one Ru atom filling a single Al vacancy in the top atomic layer of the Al-terminated (100) facet of NiAl by rev-vdW-DF2 => height of Ru above the clean surface's top atoms 0.08 Å, displacement of Ru from the lattice site 0.08 Å, distance from Ru to the nearest Al 2.61 Å, distance from Ru to the nearest Ni 2.65 Å, Bader charge of Ru -1.24 e, largest displacement of a host atom 0.28 Å